DFT results

Compound & Method & Remark & Result \\
\hline
Pmmn CrSBr(001) on I-42d CdSnP2(110) & r2SCAN+rVV10 & - & work per unit area to separate the interface into two free surfaces 0.19 J m-2; shortest distance across the interface 3.49 Å; dipole-induced potential shift at the interface 0.10 eV \\
Pm-3m SrTiO3(100) on I4/mmm Sr2ZnN2(001) & r2SCAN+rVV10 with HSE06 band edges & - & valence band offset (film relative to the substrate) -1.09 eV; conduction band offset (film relative to the substrate) 0.62 eV \\
Pm-3m SrMg(111) on P-3m1 PtTe2(0001) & r2SCAN+rVV10 & - & work per unit area to separate the interface into two free surfaces 1.43 J m-2; shortest distance across the interface 2.76 Å; work function difference (film minus the substrate) -1.32 eV \\
Ir(100) grown on Mn₃Ga(001) & r2SCAN+rVV10 & - & work per unit area to separate the interface into two free surfaces 6.58 J m-2; shortest distance across the interface 2.65 Å; work function difference (film minus the substrate) 1.44 eV \\
monolayer PtS2 on MoSi2(110) & r2SCAN+rVV10 & - & ideal work of separation (unrelaxed) 1.249 J m-2; equilibrium interlayer distance d_eq 2.405 Å; WF of the contact 4.168 eV; vacuum level (VL) shift due to the added sheet 1.070 eV \\
BAs(100) deposited on RuIn₃(001) & r2SCAN+rVV10 with HSE06 band edges & - & valence band offset (film relative to the substrate) -0.30 eV; conduction band offset (film relative to the substrate) 0.89 eV \\
IrSi on Si(001), with segregated Ge & r2SCAN with HSE06 band edges & this method failed its lab check & φ_Bn 0.65 eV; φ_Bp 0.47 eV \\
MgAg/GaN(101̄0) contact & r2SCAN with HSE06 band edges & this method failed its lab check & φ_Bn 1.22 eV; φ_Bp 1.93 eV \\